{"compound": "As substituting for Si at the coincidence interface of Pnma NiSi(010) with Ta-terminated WC-type TaN(0001)", "system": "substituting for Si 2.9 Å from the interface plane, one solute atom per 1.42 nm², matched at 5:19 surface cells, rotated by 7.4°, TaN strained by 3.5% and -3%", "method": "r2SCAN", "remark": "not checked against measurements; an idealized interface, with no sites tried inside the TaN", "solute segregation energy, referenced to a substitutional site in bulk NiSi (negative values favour segregation) [eV]": -0.18}